Calculated properties

r2SCAN+rVV10 with HSE06 band edges predicts that the cubic CdTe(110)/β-ZrMo₂O₈(001) heterojunction has a valence offset (film less substrate) of 3.03 eV and a conduction offset (film less substrate) of -0.01 eV.

r2SCAN with hybrid band edges gives a Si channel with an amorphous Zn₀.₈Ta₀.₂O₁.₃ dielectric (remark: a learned potential made the glass; this method failed its lab check) an electron barrier of 0.044 eV and a hole barrier of 3.104 eV.

r2SCAN+rVV10 gives Cmcm BaPd(010) on R-3c ScBO3(10-14) a shortest distance across of 2.61 Å and an interface dipole of -0.79 eV.

HSE06 with spin–orbit coupling predicts that Si0.03125Ge0.96875/AlP0.5625Sb0.4375 on MgS0.9375Se0.0625(110) (remark: this method failed a lab check: barrier for electrons) has an electron barrier from the first layer into the second of -0.219 eV.

r2SCAN+rVV10 with HSE06 band edges gives the orthorhombic YBO₃(100)/orthorhombic BaPdS₂(110) heterojunction a valence offset (film less substrate) of -2.09 eV and a conduction offset (film less substrate) of 3.83 eV.

r2SCAN+rVV10 predicts that Fm-3m CaF2(111) on Im-3m Fe(111) (remark: an idealized interface; this method failed its lab check) has an inverse interface capacitance with frozen ions of 0.7 m²/F and an added equivalent oxide thickness with frozen ions of 0.2 Å.

r2SCAN+rVV10 predicts that rhombohedral GeSb₂Te₄(0001) on orthorhombic CdP₂(100) has a work of separation of 0.40 J/m², a shortest distance across of 2.95 Å and an interface dipole of -0.12 eV.

r2SCAN+rVV10 predicts that rhombohedral Ni₃S₂(011̄2) on orthorhombic V₂MoO₈(010) has a shortest distance across of 1.87 Å and an interface dipole of -1.71 eV.

r2SCAN gives interfacial W_Ni in NiSi₂(110)/Si(110) (1.59×10¹⁴ per cm²) (remark: another sort of site lies lower; a nearly equal site gives another shift; an idealized interface; this method failed its lab check) an energy relative to the main interface site (as an interstitial, in the interior of Si) of 2.12 eV, an energy relative to the main interface site (in place of Ni, in the first atomic layer of NiSi2) of 0.10 eV, an energy relative to the main interface site (in place of Si, in the first atomic layer of NiSi2) of -0.35 eV, an energy relative to the main interface site (as an interstitial, in the interface) of -0.36 eV, an energy relative to the main interface site (in place of Ni, in the second atomic layer of NiSi2) of 0.00 eV and an energy relative to the main interface site (in place of Ni, in the interior of NiSi2) of -0.24 eV.

r2SCAN+rVV10 with HSE06 band edges predicts that face-centered cubic Rh(100) on tetragonal Hg₂GeSe₄(001) (remark: this method failed a lab check: a barrier's change between two metals on one substrate) has an electron barrier of -0.28 eV and a hole barrier of 1.40 eV.

r2SCAN+rVV10 predicts that orthorhombic Ag₃Sn(100) on cubic ScAl₃(111) has a work of separation of 2.04 J/m², a shortest distance across of 2.73 Å and a contact potential of 0.13 eV.

r2SCAN+rVV10 with HSE06 band edges gives R3c BiFeO3(11-20) on F-43m GaN(110) a valence offset (film less substrate) of -0.56 eV and a conduction offset (film less substrate) of -0.18 eV.

r2SCAN+rVV10 predicts that cubic PbS(110) on trigonal SiO₂(011̄1) has a work of separation of 0.33 J/m², a shortest distance across of 2.09 Å and an interface dipole of -0.63 eV.

r2SCAN+rVV10 predicts that the C(0001) (graphite structure)–Pd(001) interface (remark: this method failed its lab check) has a work of separation of 0.69 J/m², a work of adhesion (at most twice the metal's surface energy) of 0.69 J/m² and a contact angle of 132 degrees. In experiments on Pd on C (graphite), the work of adhesion is 2.5 J/m² (1833 K, liquid metal, contact angle).

r2SCAN+rVV10 predicts that orthorhombic PbO(100) on rhombohedral CdCN₂(011̄2) has a work of separation of 0.43 J/m², a shortest distance across of 3.16 Å and an interface dipole of -0.22 eV.

r2SCAN gives ScPd₂Ga/6H-SiC(0001) an interface energy of 1.49 J/m².

r2SCAN predicts that crystalline Zn3Ir on amorphous HfSiO4 (remark: a learned potential made the glass) has a work function of the parted electrode of 4.405 eV and a unrelaxed work of separation of 0.861 J/m².

HSE06 with spin–orbit coupling predicts that the GaAsSb (Sb content 43.75%)/GaPSb (Sb content 68.75%) heterojunction (substrate: InP(001)) has a hole barrier from the first layer into the second of -0.105 eV and a calculated first layer's gap of 0.690 eV.

r2SCAN+rVV10 gives CrB-type TaB(010) on corundum-type Cr₂O₃(011̄2) (remark: this method failed a lab check: work of separation) a work of separation of 3.47 J/m².

r2SCAN+rVV10 with HSE06 band edges gives Fm-3m Ca(110) on C2/m Al2O3(100) (remark: this method failed a lab check: a barrier's change between two metals on one substrate) an electron barrier of 1.04 eV and a hole barrier of 5.60 eV.

r2SCAN with HSE06 band edges predicts that ScP/Si(001) (remark: this method failed its lab check) has an electron barrier of 0.29 eV and a hole barrier of 0.83 eV.

r2SCAN gives amorphous Al₂O₃ with a crystalline Ru₃W overlayer, with 2 O/nm² at the interface (remark: a learned potential made the glass) a work function of the parted electrode of 5.269 eV and a unrelaxed work of separation of 1.797 J/m².

r2SCAN with HSE06 band edges gives ScNi2Ga on GaN(0001) (remark: this method failed its lab check) an electron barrier of 0.71 eV and a hole barrier of 2.44 eV.

r2SCAN+rVV10 predicts that HfTe₃ in bilayer form (remark: this method failed a lab check: work of separation) has a work of separation of 0.38 J/m².

r2SCAN+rVV10 gives orthorhombic Pd₂B(010) on cubic FeCo(110) a work of separation of 3.15 J/m², a shortest distance across of 1.93 Å and a contact potential of -0.42 eV.

HSE06 with spin–orbit coupling gives the HgMgTe (Hg content 12.5%)/CdS₀.₁₂₅Se₀.₂₅Te₀.₆₂₅ heterojunction (substrate: CdTe(001)) an electron barrier from the first layer into the second of -1.035 eV, a hole barrier from the first layer into the second of -0.360 eV, a calculated first layer's gap of 2.456 eV and a calculated second layer's gap of 1.060 eV.

a dielectric-dependent hybrid with spin–orbit coupling predicts that Sr0.5Ca0.5Zr0.25Sn0.75O3/SrSnO3 on SrSnO3(001) has a hole barrier from the first layer into the second of -0.015 eV, a calculated first layer's gap of 5.387 eV and a calculated second layer's gap of 4.281 eV.

r2SCAN+rVV10 gives tetragonal InGaP₂(112) [zincblende (110)] on tetragonal AlInP₂(112) [zincblende (110)], lattice match 2 a work of separation of 1.93 J/m², a shortest distance across of 2.38 Å and an interface dipole of 0.02 eV.

r2SCAN+rVV10 with HSE06 band edges predicts that the rhombohedral SrZrN₂(101̄4)/trigonal GeO₂(101̄1) heterojunction has a valence offset (film less substrate) of 3.06 eV and a conduction offset (film less substrate) of -1.22 eV.

r2SCAN gives amorphous HfO₂ with a Ni₃Ir overlayer (remark: a learned potential made the glass) a work function of the parted electrode of 4.418 eV and a unrelaxed work of separation of 1.983 J/m².

r2SCAN+rVV10 gives orthorhombic RuB₂(110) on orthorhombic Pb₂OClF(001) (remark: this method failed a lab check: work of separation) a work of separation of 0.99 J/m².

r2SCAN predicts that a-SiO₂/largely crystalline HfO₂ with a dipole layer of mixed oxide, 75% Nb plus 25% Lu (remark: a learned potential made the glass) has a threshold shift of -0.070 V, an added thickness of 3.181 Å and an energy per cation from its crystalline oxide of 0.034 eV.